Relaxed structures from a DFT study of the reaction N-H* + N-Ta(NMe2)4* → (N)2Ta(NMe2)3* + HNMe2 (later ligand exchange; following N-H* + Ta(NMe2)5 → N-Ta(NMe2)4* + HNMe2; the grafted Ta is bonded to one NH of the surface) on β-Si3N4(0001) with 6.0 NH2 and 6.0 NH per nm²

They can include metastable forms, forms that only their symmetry keeps from distorting, and reference structures, such as a clean host or a free molecule. Many lattices were held, and may come from another functional. Learned potentials proposed many of the starting structures, and made any amorphous part.

A slab (8 C, 68 H, 73 N, 45 Si and 1 Ta atoms), relaxed in r2SCAN+rVV10 with the first 60 atoms held:
195
Lattice="13.1581 0 0 -6.5791 11.3953 0 0 0 27.5" pbc="T T F"
H 10.907 0.976 6
H 6.859 1.361 6
H 1.971 1.461 6
H 4.328 4.775 6
H 0.28 5.159 6
H 8.55 5.26 6
H -2.251 8.573 6
H 6.859 8.958 6
H 1.971 9.058 6
H 4.546 1.866 6.36
H -0.657 2.727 6.36
H 9.269 3.005 6.359
H -2.033 5.664 6.36
H 5.922 6.525 6.36
H 2.689 6.803 6.359
H 4.546 9.463 6.36
H -0.657 10.323 6.36
H -3.89 10.602 6.359
N 8.772 0 7.197
Si 10.487 0.212 7.197
Si 7.731 1.379 7.197
Si 1.52 2.207 7.197
N -0.203 2.392 7.197
N 4.609 2.426 7.197
N 8.752 2.779 7.197
N 2.193 3.798 7.197
Si 3.908 4.011 7.197
Si 1.152 5.177 7.197
Si 8.099 6.006 7.197
N -1.97 6.225 7.197
N 6.376 6.191 7.197
N 2.173 6.577 7.197
N -4.386 7.597 7.197
Si -2.672 7.809 7.197
Si 7.731 8.975 7.197
Si 1.52 9.804 7.197
N -0.203 9.989 7.197
N 4.609 10.023 7.197
N -4.406 10.375 7.197
N 4.386 0 8.649
N 10.985 1.02 8.649
N 1.97 1.372 8.649
N 6.783 1.406 8.649
Si 5.059 1.591 8.649
Si -1.152 2.42 8.649
Si 9.251 3.586 8.649
N -2.193 3.799 8.649
N 4.406 4.818 8.649
N 0.203 5.205 8.649
N 8.549 5.171 8.649
Si -1.52 5.389 8.649
Si 5.427 6.218 8.649
Si 2.672 7.384 8.649
N 4.386 7.597 8.649
N -2.173 8.617 8.649
N 1.97 8.969 8.649
N 6.782 9.003 8.649
Si 5.059 9.188 8.649
Si -1.152 10.017 8.649
Si -3.908 11.183 8.649
Si 10.491 0.198 10.099
Si 7.74 1.389 10.1
Si 1.505 2.209 10.1
N -0.219 2.389 10.094
N 4.617 2.414 10.092
N 8.761 2.79 10.091
N 2.192 3.8 10.128
Si 3.913 3.998 10.099
Si 1.16 5.191 10.1
Si 8.084 6.006 10.101
N -1.964 6.211 10.092
N 6.358 6.191 10.096
N 2.18 6.596 10.1
N -4.387 7.597 10.13
Si -2.665 7.796 10.099
Si 7.738 8.988 10.099
Si 1.507 9.8 10.115
N -0.218 9.984 10.094
N 4.613 10.006 10.097
N -4.399 10.389 10.092
N 2.193 11.392 10.132
N 0.215 5.221 11.55
Si -1.505 5.381 11.55
Si -3.908 11.203 11.549
N 4.388 0.002 11.636
N 10.99 0.997 11.551
N 1.951 1.377 11.553
N 6.796 1.425 11.551
Si 5.078 1.587 11.551
Si -1.163 2.403 11.555
Si 9.25 3.601 11.552
N -2.19 3.795 11.639
N 4.408 4.8 11.554
N 8.528 5.172 11.554
Si 5.414 6.203 11.557
Si 2.662 7.402 11.567
N -2.167 8.597 11.552
N 1.942 8.974 11.59
N 6.793 9.02 11.553
Si 5.073 9.181 11.557
Si -1.166 10.005 11.551
N 4.383 7.595 11.658
N -0.161 2.412 12.938
N 4.559 2.446 12.932
N 8.765 2.725 12.931
N -2.025 6.243 12.927
N 6.419 6.215 12.94
N -0.172 10.036 12.938
N 4.554 10.048 12.939
N -4.39 10.322 12.928
Si 10.47 0.231 13.015
Si 7.727 1.372 13.012
Si 1.532 2.205 13.017
Si 3.893 4.015 13.011
Si 1.136 5.154 13.014
Si 8.115 6.003 13.017
N 2.173 6.523 12.955
Si -2.686 7.814 13.008
Si 7.735 8.967 13.006
Si 1.518 9.822 13.061
N 8.767 0.003 13.177
N 2.189 3.796 13.171
N 8.767 7.595 13.172
H 4.144 1.814 13.617
H 9.523 2.668 13.615
H -0.504 3.083 13.628
H -2.436 5.61 13.615
H 2.949 6.426 13.614
H 6.086 6.899 13.62
H -3.634 10.275 13.612
H -0.519 10.732 13.599
H 4.214 9.421 13.664
H 1.638 7.967 14.338
N 10.886 1.126 14.424
N 6.731 1.322 14.417
N 2.102 1.377 14.424
N 4.328 4.916 14.417
N 0.121 5.081 14.406
N 8.678 5.174 14.423
N -2.237 8.704 14.416
N 6.747 8.926 14.42
H 6.066 2.074 14.542
H -0.529 5.848 14.519
H -1.246 8.868 14.54
N 1.869 8.952 14.543
H 1.791 0.424 14.557
H 11.866 1.313 14.593
H 8.385 4.216 14.558
H 5.309 5.115 14.563
H 6.118 9.704 14.571
H 10.435 0.718 15.237
H 7.249 1.138 15.267
H 2.027 1.913 15.279
H 3.875 4.614 15.27
H 0.643 4.938 15.261
H 8.633 5.705 15.283
H -2.649 8.349 15.271
H 7.262 8.708 15.263
H 4.415 7.619 15.381
H -0.789 10.623 15.638
C 4.618 7.564 16.451
Ta 1.939 9.106 16.524
H 5.604 8.019 16.634
H 4.708 6.498 16.723
C -0.845 10.606 16.724
H 9.299 1.603 16.831
H -0.821 6.315 16.785
H 11.346 0.557 17.034
H -1.77 10.076 17.013
H 4.927 10.19 16.951
N 2.927 10.89 17.013
H 5.613 0.255 17.059
H 1.132 5.218 17.106
N 1.011 7.331 17.097
H -0.971 8.056 17.072
H 7.804 0.726 17.229
H 2.694 6.054 17.181
N 3.596 8.224 17.225
N 0.321 9.999 17.315
C 8.88 0.753 17.396
C -0.412 7.167 17.352
C 4.336 11 17.378
C 1.658 6.099 17.51
H -0.611 6.952 18.417
H 9.049 0.979 18.463
H 4.47 10.989 18.473
H 1.634 5.972 18.607
C 3.876 8.133 18.637
C 0.242 10.03 18.757
H 4.861 8.563 18.877
H 3.885 7.087 18.981
H -0.628 9.463 19.124
H 0.147 11.062 19.132
H 3.128 8.672 19.226
H 1.136 9.595 19.215

A slab (8 C, 68 H, 73 N, 45 Si and 1 Ta atoms), relaxed in r2SCAN+rVV10 with the first 60 atoms held:
195
Lattice="13.1581 0 0 -6.5791 11.3953 0 0 0 27.5" pbc="T T F"
H 10.907 0.976 6
H 6.859 1.361 6
H 1.971 1.461 6
H 4.328 4.775 6
H 0.28 5.159 6
H 8.55 5.26 6
H -2.251 8.573 6
H 6.859 8.958 6
H 1.971 9.058 6
H 4.546 1.866 6.36
H -0.657 2.727 6.36
H 9.269 3.005 6.359
H -2.033 5.664 6.36
H 5.922 6.525 6.36
H 2.689 6.803 6.359
H 4.546 9.463 6.36
H -0.657 10.323 6.36
H -3.89 10.602 6.359
N 8.772 0 7.197
Si 10.487 0.212 7.197
Si 7.731 1.379 7.197
Si 1.52 2.207 7.197
N -0.203 2.392 7.197
N 4.609 2.426 7.197
N 8.752 2.779 7.197
N 2.193 3.798 7.197
Si 3.908 4.011 7.197
Si 1.152 5.177 7.197
Si 8.099 6.006 7.197
N -1.97 6.225 7.197
N 6.376 6.191 7.197
N 2.173 6.577 7.197
N -4.386 7.597 7.197
Si -2.672 7.809 7.197
Si 7.731 8.975 7.197
Si 1.52 9.804 7.197
N -0.203 9.989 7.197
N 4.609 10.023 7.197
N -4.406 10.375 7.197
N 4.386 0 8.649
N 10.985 1.02 8.649
N 1.97 1.372 8.649
N 6.783 1.406 8.649
Si 5.059 1.591 8.649
Si -1.152 2.42 8.649
Si 9.251 3.586 8.649
N -2.193 3.799 8.649
N 4.406 4.818 8.649
N 0.203 5.205 8.649
N 8.549 5.171 8.649
Si -1.52 5.389 8.649
Si 5.427 6.218 8.649
Si 2.672 7.384 8.649
N 4.386 7.597 8.649
N -2.173 8.617 8.649
N 1.97 8.969 8.649
N 6.782 9.003 8.649
Si 5.059 9.188 8.649
Si -1.152 10.017 8.649
Si -3.908 11.183 8.649
Si 10.491 0.199 10.098
Si 7.74 1.388 10.1
Si 1.505 2.209 10.1
N -0.219 2.392 10.093
N 4.616 2.413 10.091
N 8.761 2.791 10.092
N 2.192 3.801 10.128
Si 3.913 3.998 10.098
Si 1.159 5.192 10.101
Si 8.084 6.007 10.101
N -1.963 6.211 10.093
N 6.358 6.191 10.096
N 2.18 6.597 10.1
N -4.387 7.597 10.13
Si -2.665 7.796 10.098
Si 7.738 8.987 10.1
Si 1.507 9.8 10.116
N -0.217 9.983 10.095
N 4.612 10.006 10.096
N -4.4 10.389 10.091
N 2.193 11.391 10.131
N 10.989 1 11.546
Si 5.077 1.583 11.548
Si -3.909 11.202 11.548
N 1.952 1.376 11.551
N 6.795 1.422 11.55
Si -1.164 2.406 11.555
Si 9.248 3.603 11.553
N -2.192 3.799 11.643
N 4.41 4.797 11.553
N 0.215 5.223 11.553
N 8.528 5.174 11.554
Si -1.505 5.386 11.554
Si 5.414 6.203 11.558
Si 2.662 7.402 11.567
N -2.167 8.598 11.55
N 1.941 8.973 11.592
N 6.791 9.018 11.553
Si 5.071 9.182 11.557
Si -1.164 10.004 11.553
N -2.191 11.394 11.635
N 4.383 7.594 11.659
N -0.16 2.414 12.936
N 4.561 2.439 12.93
N 8.76 2.728 12.932
N 6.418 6.215 12.942
N -2.023 6.251 12.934
N -0.17 10.035 12.943
N 4.555 10.053 12.938
N -4.395 10.325 12.927
Si 10.468 0.235 13.009
Si 7.725 1.373 13.012
Si 1.533 2.204 13.016
Si 3.896 4.007 13.007
Si 1.14 5.152 13.015
Si 8.114 6.005 13.019
N 2.177 6.521 12.957
Si -2.691 7.822 13.007
Si 7.73 8.969 13.006
Si 1.522 9.821 13.065
N 8.767 0.005 13.173
N 2.192 3.794 13.168
N 8.764 7.597 13.173
H 4.144 1.807 13.616
H 9.52 2.666 13.613
H -0.501 3.083 13.628
H -2.444 5.617 13.616
H 2.961 6.413 13.605
H 6.082 6.894 13.625
H -3.637 10.272 13.608
H -0.512 10.739 13.598
H 4.218 9.427 13.665
H 1.687 7.968 14.348
N 10.876 1.143 14.41
N 6.732 1.316 14.421
N 2.098 1.376 14.424
N 4.336 4.899 14.413
N 0.132 5.078 14.412
N 8.686 5.177 14.421
N -2.26 8.743 14.4
N 6.744 8.936 14.424
H 6.065 2.067 14.549
H -0.53 5.836 14.514
H -1.277 8.954 14.512
N 1.891 8.961 14.547
H 1.782 0.424 14.553
H 11.855 1.325 14.587
H 8.396 4.218 14.56
H 5.316 5.097 14.566
H 6.116 9.719 14.562
H 10.415 0.743 15.22
H 7.256 1.139 15.269
H 2.01 1.912 15.278
H 3.87 4.615 15.265
H 0.662 4.964 15.268
H 8.652 5.709 15.28
H -2.67 8.417 15.266
H 7.275 8.751 15.267
H 4.215 7.33 15.375
H -0.677 10.637 15.739
C 4.561 7.379 16.409
H 5.611 7.704 16.392
H -0.733 7.843 16.369
Ta 2.056 9.107 16.528
H -0.561 6.141 16.807
H 4.55 6.351 16.812
H 5.035 10.272 16.816
C -0.73 10.571 16.825
H 11.408 0.636 16.921
H 9.341 1.622 16.903
N 3.025 10.912 17.006
C -0.259 7.164 17.077
N 1.191 7.299 17.064
H -1.642 10.013 17.095
H 5.716 0.205 17.204
N 3.756 8.281 17.197
H 7.883 0.7 17.326
H 1.473 5.207 17.254
C 4.45 11.065 17.283
N 0.445 9.949 17.379
C 8.963 0.746 17.456
C 1.749 6.155 17.75
H 2.832 6.202 17.797
H -0.681 7.362 18.077
H 4.652 11.056 18.367
H 9.169 0.943 18.522
C 4.202 8.334 18.568
H 5.265 8.612 18.633
H 1.366 6.073 18.784
C 0.413 9.927 18.823
H 4.092 7.36 19.073
H 3.631 9.074 19.136
H 1.252 9.347 19.228
H -0.513 9.464 19.197
H 0.472 10.941 19.251

A slab (8 C, 68 H, 73 N, 45 Si and 1 Ta atoms), relaxed in r2SCAN+rVV10 with the first 60 atoms held:
195
Lattice="13.1581 0 0 -6.5791 11.3953 0 0 0 27.5" pbc="T T F"
H 10.907 0.976 6
H 6.859 1.361 6
H 1.971 1.461 6
H 4.328 4.775 6
H 0.28 5.159 6
H 8.55 5.26 6
H -2.251 8.573 6
H 6.859 8.958 6
H 1.971 9.058 6
H 4.546 1.866 6.36
H -0.657 2.727 6.36
H 9.269 3.005 6.359
H -2.033 5.664 6.36
H 5.922 6.525 6.36
H 2.689 6.803 6.359
H 4.546 9.463 6.36
H -0.657 10.323 6.36
H -3.89 10.602 6.359
N 8.772 0 7.197
Si 10.487 0.212 7.197
Si 7.731 1.379 7.197
Si 1.52 2.207 7.197
N -0.203 2.392 7.197
N 4.609 2.426 7.197
N 8.752 2.779 7.197
N 2.193 3.798 7.197
Si 3.908 4.011 7.197
Si 1.152 5.177 7.197
Si 8.099 6.006 7.197
N -1.97 6.225 7.197
N 6.376 6.191 7.197
N 2.173 6.577 7.197
N -4.386 7.597 7.197
Si -2.672 7.809 7.197
Si 7.731 8.975 7.197
Si 1.52 9.804 7.197
N -0.203 9.989 7.197
N 4.609 10.023 7.197
N -4.406 10.375 7.197
N 4.386 0 8.649
N 10.985 1.02 8.649
N 1.97 1.372 8.649
N 6.783 1.406 8.649
Si 5.059 1.591 8.649
Si -1.152 2.42 8.649
Si 9.251 3.586 8.649
N -2.193 3.799 8.649
N 4.406 4.818 8.649
N 0.203 5.205 8.649
N 8.549 5.171 8.649
Si -1.52 5.389 8.649
Si 5.427 6.218 8.649
Si 2.672 7.384 8.649
N 4.386 7.597 8.649
N -2.173 8.617 8.649
N 1.97 8.969 8.649
N 6.782 9.003 8.649
Si 5.059 9.188 8.649
Si -1.152 10.017 8.649
Si -3.908 11.183 8.649
Si 10.491 0.198 10.098
Si 7.742 1.387 10.093
Si 1.505 2.208 10.1
N -0.219 2.39 10.093
N 4.611 2.413 10.087
N 8.763 2.789 10.089
N 2.19 3.801 10.128
Si 3.91 3.998 10.096
Si 1.159 5.194 10.101
Si 8.083 6.008 10.1
N -1.963 6.21 10.093
N 6.357 6.194 10.097
N 2.18 6.6 10.106
N -4.388 7.598 10.13
Si -2.665 7.796 10.1
Si 7.737 8.988 10.1
Si 1.507 9.798 10.119
N -0.217 9.979 10.097
N 4.615 10.006 10.098
N -4.4 10.388 10.091
N 2.194 11.389 10.128
N 10.984 1.003 11.547
N 6.793 1.422 11.53
Si 5.077 1.578 11.539
Si 9.246 3.603 11.549
N 4.402 4.804 11.549
Si -3.908 11.198 11.548
N 1.952 1.372 11.55
Si -1.165 2.403 11.554
N -2.192 3.795 11.643
N 0.216 5.226 11.554
N 8.531 5.176 11.551
Si -1.505 5.382 11.554
Si 5.411 6.207 11.558
Si 2.659 7.405 11.578
N -2.166 8.592 11.556
N 1.939 8.976 11.603
N 6.793 9.02 11.556
Si 5.073 9.19 11.564
Si -1.164 9.999 11.555
N -2.191 11.389 11.631
N 4.381 7.601 11.67
N -0.161 2.401 12.935
N 4.553 2.439 12.91
N 8.736 2.741 12.926
N -2.02 6.24 12.937
N 6.418 6.211 12.94
N 4.556 10.071 12.945
N -4.391 10.319 12.93
Si 10.454 0.25 13.014
Si 7.707 1.38 12.999
Si 1.534 2.199 13.013
Si 3.891 4.001 12.995
Si 1.138 5.152 13.018
Si 8.114 6.001 13.016
N 2.174 6.527 12.978
Si -2.682 7.812 13.014
Si 7.738 8.959 13.008
N -0.18 10.024 12.953
Si 1.511 9.831 13.075
N 8.755 0.018 13.163
N 2.187 3.792 13.167
N 8.771 7.589 13.173
H 4.173 1.807 13.614
H 9.49 2.683 13.613
H -0.498 3.084 13.615
H -2.451 5.606 13.612
H 2.969 6.396 13.611
H 6.081 6.887 13.627
H 4.177 9.44 13.647
H -3.632 10.271 13.611
H -0.536 10.716 13.615
N 10.855 1.18 14.407
N 6.706 1.295 14.374
N 2.101 1.373 14.423
N 4.341 4.874 14.408
N 0.114 5.031 14.401
N 8.674 5.174 14.427
H 1.914 8.029 14.422
N -2.243 8.711 14.421
N 6.743 8.912 14.416
H 5.325 5.066 14.544
H -1.261 8.92 14.545
H 6.111 9.691 14.543
H 1.793 0.418 14.553
H 11.827 1.37 14.606
H 6.075 2.043 14.611
H 8.368 4.22 14.563
H -0.564 5.764 14.554
N 1.939 9.046 14.582
H 7.094 0.799 15.168
H 10.333 0.938 15.24
H 4.338 7.979 15.23
H 2.026 1.905 15.28
H 3.901 4.543 15.257
H 0.589 4.774 15.256
H 8.601 5.712 15.282
H -2.665 8.378 15.279
H 7.233 8.695 15.274
H 4.764 10.355 15.955
H 5.25 0.094 16.084
H 4.519 6.476 16.127
H 0.738 6.74 16.218
C 4.372 7.556 16.235
H -1.129 9.795 16.546
Ta 1.896 9.395 16.564
H 5.269 7.951 16.735
C -0.873 10.816 16.824
H -0.876 6.892 16.942
N 0.576 10.999 16.877
H 6.778 1.685 16.976
N 3.155 7.827 16.978
C 4.646 10.644 17.001
H 11.688 0.243 17.117
C 0.205 6.99 17.135
H 8.446 1.203 17.348
N 3.248 10.679 17.376
C 7.4 0.917 17.458
N 0.533 8.334 17.562
H 5.22 9.94 17.624
H -1.344 11.037 17.796
H 0.472 6.242 17.9
H 3.295 6.032 18.085
C 3.226 7.122 18.241
H 7.135 0.942 18.529
H -1.218 8.554 18.725
H 4.122 7.41 18.816
C -0.126 8.665 18.805
C 3.138 10.915 18.804
H 2.352 7.328 18.861
H 10.082 0.523 19.078
H 0.09 9.693 19.099
H 2.103 10.842 19.144
H 3.734 10.184 19.377
H 0.208 7.997 19.615

A slab (8 C, 68 H, 73 N, 45 Si and 1 Ta atoms), relaxed in r2SCAN+rVV10 with the first 60 atoms held:
195
Lattice="13.1581 0 0 -6.5791 11.3953 0 0 0 27.5" pbc="T T F"
H 10.907 0.976 6
H 6.859 1.361 6
H 1.971 1.461 6
H 4.328 4.775 6
H 0.28 5.159 6
H 8.55 5.26 6
H -2.251 8.573 6
H 6.859 8.958 6
H 1.971 9.058 6
H 4.546 1.866 6.36
H -0.657 2.727 6.36
H 9.268 3.005 6.359
H -2.033 5.664 6.36
H 5.922 6.525 6.36
H 2.69 6.803 6.359
H 4.546 9.463 6.36
H -0.657 10.323 6.36
H -3.89 10.602 6.359
N 8.772 0 7.197
Si 10.487 0.212 7.197
Si 7.731 1.378 7.197
Si 1.52 2.207 7.197
N -0.203 2.392 7.197
N 4.609 2.426 7.197
N 8.752 2.779 7.197
N 2.193 3.798 7.197
Si 3.908 4.011 7.197
Si 1.152 5.177 7.197
Si 8.099 6.006 7.197
N -1.97 6.225 7.197
N 6.376 6.19 7.197
N 2.173 6.577 7.197
N -4.386 7.597 7.197
Si -2.672 7.809 7.197
Si 7.731 8.975 7.197
Si 1.52 9.804 7.197
N -0.203 9.989 7.197
N 4.609 10.023 7.197
N -4.406 10.375 7.197
N 4.386 0 8.649
N 10.985 1.02 8.649
N 1.97 1.372 8.649
N 6.782 1.406 8.649
Si 5.059 1.591 8.649
Si -1.152 2.42 8.649
Si 9.251 3.586 8.649
N -2.193 3.798 8.649
N 4.406 4.818 8.649
N 0.203 5.205 8.649
N 8.549 5.171 8.649
Si -1.52 5.39 8.649
Si 5.427 6.218 8.649
Si 2.672 7.384 8.649
N 4.386 7.597 8.649
N -2.173 8.617 8.649
N 1.97 8.969 8.649
N 6.782 9.003 8.649
Si 5.059 9.188 8.649
Si -1.152 10.017 8.649
Si -3.908 11.183 8.649
Si 10.491 0.199 10.1
Si 7.74 1.389 10.1
Si 1.505 2.209 10.101
N -0.219 2.389 10.094
N 4.616 2.414 10.092
N 8.762 2.79 10.092
N 2.192 3.8 10.128
Si 3.912 3.998 10.099
Si 1.159 5.191 10.1
Si 8.084 6.006 10.102
N -1.964 6.211 10.092
N 6.358 6.191 10.096
N 2.18 6.596 10.1
N -4.387 7.597 10.131
Si -2.666 7.797 10.099
Si 7.738 8.988 10.1
Si 1.507 9.8 10.115
N -0.217 9.984 10.094
N 4.613 10.006 10.097
N -4.399 10.389 10.092
N 2.193 11.392 10.132
Si -3.909 11.202 11.549
N 4.388 0.001 11.636
N 10.99 0.997 11.551
N 1.951 1.376 11.553
N 6.796 1.425 11.551
Si 5.077 1.586 11.55
Si -1.163 2.403 11.556
Si 9.251 3.602 11.551
N -2.19 3.796 11.639
N 4.408 4.799 11.554
N 0.215 5.222 11.551
N 8.528 5.173 11.554
Si -1.505 5.382 11.551
Si 5.413 6.203 11.558
Si 2.662 7.403 11.567
N -2.167 8.597 11.552
N 1.941 8.974 11.591
N 6.793 9.02 11.553
Si 5.073 9.182 11.558
Si -1.166 10.005 11.551
N 4.383 7.595 11.658
N -0.162 2.412 12.939
N 4.559 2.445 12.931
N 8.767 2.726 12.93
N -2.024 6.245 12.928
N 6.419 6.216 12.94
N -0.172 10.037 12.939
N 4.553 10.049 12.939
N -4.391 10.323 12.929
Si 10.469 0.232 13.016
Si 7.728 1.374 13.011
Si 1.532 2.205 13.018
Si 3.893 4.013 13.01
Si 1.137 5.154 13.014
Si 8.115 6.004 13.018
N 2.174 6.523 12.956
Si -2.686 7.816 13.009
Si 7.733 8.967 13.007
Si 1.519 9.823 13.061
N 8.767 0.004 13.175
N 2.189 3.796 13.17
N 8.767 7.595 13.172
H 4.142 1.813 13.617
H 9.525 2.668 13.613
H -0.504 3.083 13.629
H -2.437 5.612 13.615
H 2.952 6.423 13.612
H 6.085 6.898 13.621
H -3.632 10.271 13.611
H -0.52 10.733 13.599
H 4.217 9.422 13.665
H 1.651 7.967 14.336
N 10.881 1.128 14.425
N 6.735 1.333 14.418
N 2.102 1.376 14.424
N 4.329 4.913 14.416
N 0.124 5.083 14.407
N 8.679 5.174 14.423
N -2.242 8.711 14.415
N 6.745 8.926 14.421
H 1.794 0.421 14.55
H 6.068 2.085 14.534
H -0.529 5.85 14.513
H -1.253 8.883 14.544
N 1.874 8.955 14.542
H 11.86 1.312 14.6
H 8.389 4.215 14.555
H 5.309 5.112 14.564
H 6.117 9.706 14.571
H 10.421 0.73 15.237
H 7.257 1.164 15.269
H 2.014 1.908 15.281
H 3.873 4.612 15.268
H 0.65 4.955 15.264
H 8.633 5.703 15.284
H -2.659 8.359 15.268
H 7.264 8.714 15.264
H 4.365 7.513 15.393
H -0.734 10.69 15.632
C 4.595 7.505 16.46
Ta 1.946 9.099 16.523
H 5.596 7.943 16.593
H -0.784 6.271 16.743
C -0.818 10.633 16.714
H 4.667 6.451 16.78
H 9.282 1.599 16.91
H -0.958 8.022 16.947
H 4.928 10.203 16.918
H 11.333 0.568 17.023
H -1.761 10.115 16.96
N 2.924 10.884 17.035
H 5.655 0.272 17.086
H 1.186 5.204 17.131
N 1.028 7.316 17.084
N 3.613 8.234 17.224
H 7.797 0.706 17.303
H 2.72 6.071 17.309
C -0.404 7.15 17.287
N 0.315 9.97 17.31
C 4.341 11.003 17.367
C 8.874 0.733 17.458
C 1.663 6.102 17.561
H -0.643 6.98 18.351
H 9.056 0.935 18.528
H 4.501 10.983 18.458
C 3.915 8.202 18.635
H 1.562 5.989 18.655
H 4.939 8.558 18.83
C 0.203 9.95 18.75
H 3.839 7.183 19.045
H -0.734 9.468 19.071
H 3.232 8.845 19.199
H 1.028 9.391 19.205
H 0.213 10.968 19.172

A slab (8 C, 68 H, 73 N, 45 Si and 1 Ta atoms), relaxed in r2SCAN+rVV10 with the first 60 atoms held:
195
Lattice="13.1581 0 0 -6.5791 11.3953 0 0 0 27.5" pbc="T T F"
H 10.907 0.976 6
H 6.859 1.361 6
H 1.971 1.461 6
H 4.328 4.775 6
H 0.28 5.159 6
H 8.55 5.26 6
H -2.251 8.573 6
H 6.859 8.958 6
H 1.971 9.058 6
H 4.546 1.866 6.36
H -0.657 2.727 6.36
H 9.268 3.005 6.359
H -2.033 5.664 6.36
H 5.922 6.525 6.36
H 2.69 6.803 6.359
H 4.546 9.463 6.36
H -0.657 10.323 6.36
H -3.89 10.602 6.359
N 8.772 0 7.197
Si 10.487 0.212 7.197
Si 7.731 1.378 7.197
Si 1.52 2.207 7.197
N -0.203 2.392 7.197
N 4.609 2.426 7.197
N 8.752 2.779 7.197
N 2.193 3.798 7.197
Si 3.908 4.011 7.197
Si 1.152 5.177 7.197
Si 8.099 6.006 7.197
N -1.97 6.225 7.197
N 6.376 6.19 7.197
N 2.173 6.577 7.197
N -4.386 7.597 7.197
Si -2.672 7.809 7.197
Si 7.731 8.975 7.197
Si 1.52 9.804 7.197
N -0.203 9.989 7.197
N 4.609 10.023 7.197
N -4.406 10.375 7.197
N 4.386 0 8.649
N 10.985 1.02 8.649
N 1.97 1.372 8.649
N 6.782 1.406 8.649
Si 5.059 1.591 8.649
Si -1.152 2.42 8.649
Si 9.251 3.586 8.649
N -2.193 3.798 8.649
N 4.406 4.818 8.649
N 0.203 5.205 8.649
N 8.549 5.171 8.649
Si -1.52 5.39 8.649
Si 5.427 6.218 8.649
Si 2.672 7.384 8.649
N 4.386 7.597 8.649
N -2.173 8.617 8.649
N 1.97 8.969 8.649
N 6.782 9.003 8.649
Si 5.059 9.188 8.649
Si -1.152 10.017 8.649
Si -3.908 11.183 8.649
Si 10.491 0.199 10.099
Si 7.74 1.389 10.1
Si 1.505 2.209 10.1
N -0.219 2.391 10.094
N 4.616 2.414 10.092
N 8.76 2.791 10.092
N 2.192 3.8 10.129
Si 3.912 3.998 10.099
Si 1.159 5.191 10.1
Si 8.084 6.006 10.102
N -1.965 6.211 10.092
N 6.358 6.192 10.097
N 2.18 6.596 10.1
N -4.387 7.597 10.132
Si -2.666 7.796 10.1
Si 7.737 8.987 10.1
Si 1.507 9.8 10.114
N -0.218 9.984 10.095
N 4.613 10.006 10.097
N -4.4 10.388 10.092
N 2.193 11.392 10.132
N 10.99 0.998 11.549
Si 5.077 1.585 11.55
Si -3.909 11.202 11.549
N 4.387 0 11.635
N 1.95 1.375 11.552
N 6.795 1.425 11.551
Si -1.164 2.405 11.555
Si 9.249 3.602 11.551
N -2.191 3.797 11.64
N 4.409 4.799 11.554
N 0.214 5.223 11.551
N 8.528 5.173 11.554
Si -1.506 5.383 11.552
Si 5.414 6.204 11.559
Si 2.662 7.402 11.567
N -2.167 8.597 11.553
N 1.941 8.973 11.589
N 6.793 9.02 11.555
Si 5.073 9.182 11.559
Si -1.166 10.004 11.552
N 4.383 7.595 11.659
N -0.163 2.414 12.937
N 4.558 2.442 12.931
N 8.765 2.726 12.93
N -2.025 6.244 12.931
N 6.42 6.217 12.941
N -0.171 10.036 12.938
N 4.554 10.051 12.94
N -4.389 10.323 12.929
Si 10.468 0.233 13.013
Si 7.726 1.374 13.011
Si 1.53 2.205 13.015
Si 3.892 4.011 13.008
Si 1.137 5.153 13.014
Si 8.116 6.004 13.019
N 2.174 6.522 12.955
Si -2.686 7.817 13.012
Si 7.735 8.968 13.008
Si 1.519 9.822 13.059
N 8.766 0.004 13.174
N 2.189 3.794 13.167
N 8.767 7.596 13.175
H 4.143 1.811 13.617
H 9.524 2.667 13.612
H -0.504 3.085 13.628
H -2.442 5.611 13.615
H 2.954 6.421 13.61
H 6.087 6.9 13.622
H -3.632 10.275 13.613
H -0.519 10.731 13.6
H 4.212 9.425 13.665
H 1.645 7.966 14.33
N 10.879 1.135 14.418
N 6.734 1.33 14.419
N 2.094 1.378 14.424
N 4.33 4.906 14.414
N 0.125 5.082 14.408
N 8.68 5.173 14.423
N -2.239 8.713 14.417
N 6.748 8.934 14.424
H 6.069 2.081 14.542
H -0.533 5.844 14.511
H -1.249 8.886 14.539
N 1.875 8.951 14.537
H 1.784 0.423 14.553
H 11.857 1.322 14.591
H 8.388 4.214 14.555
H 5.31 5.108 14.561
H 6.117 9.713 14.565
H 10.422 0.734 15.231
H 7.256 1.154 15.268
H 2.001 1.914 15.278
H 3.874 4.613 15.268
H 0.651 4.962 15.266
H 8.634 5.702 15.283
H 4.337 7.483 15.342
H -2.648 8.361 15.274
H 7.273 8.739 15.267
H -0.722 10.675 15.662
C 4.584 7.466 16.405
H 5.592 7.892 16.524
Ta 1.963 9.092 16.517
H -0.807 6.309 16.741
H 4.65 6.409 16.718
C -0.785 10.638 16.748
H 9.371 1.585 16.901
H 4.961 10.143 16.852
H 11.406 0.511 16.961
H -0.95 8.06 16.975
H -1.723 10.125 17.022
N 2.975 10.864 17.006
H 5.697 0.285 17.103
N 1.024 7.32 17.08
H 1.129 5.207 17.16
N 3.623 8.197 17.191
H 7.873 0.714 17.297
H 2.693 6.035 17.251
C -0.407 7.173 17.295
N 0.361 9.988 17.333
C 4.4 10.955 17.312
C 8.952 0.721 17.444
C 1.65 6.098 17.55
H -0.64 6.99 18.359
H 4.58 10.929 18.4
H 9.145 0.91 18.515
C 3.951 8.144 18.594
H 1.596 6.006 18.65
H 4.974 8.507 18.778
C 0.27 9.979 18.775
H 3.895 7.116 18.986
H -0.641 9.461 19.114
H 3.271 8.768 19.183
H 1.126 9.465 19.224
H 0.241 11.001 19.184
